Calculated properties

| formula | system | theory | remark | ²⁹Si a_iso [MHz] | axial component b of the ²⁹Si hyperfine tensor (A∥ = a + 2b) [MHz] |
|---|---|---|---|---|---|
| zircon-type ZrSiO4 | vacancy on the Zr sublattice, charge -1, spin 1/2, about C1 symmetry, nucleus: Si with 4 O at 1.63 Å, 3.47 Å from the atom with the most spin | HSE | this charge is never the stable one; the state is in doubt; the isotropic part lacks core polarization | 1.05 | -0.37 |